Q: What does r2SCAN give for Y substituting for Bi in La2BiO2 [I4/mmm] (1 in 5)?
A: The ⟨dNN⟩ (dopant site, 20-fold coordination) is 3.894 Å and the change in average atomic volume is 5.252 %.